Calculated properties

Calculations on SiTiN2 (R-3m) with SevenNet-l3i5 (machine-learned potential) yield a shear modulus (Hill average) of 215.9 GPa, a Young's modulus (Hill average) of 526.9 GPa, an elastic constant C11 of 584.2 GPa, an elastic constant C12 of 122.9 GPa, an elastic constant C13 of 136.8 GPa and an elastic constant C33 of 926.1 GPa.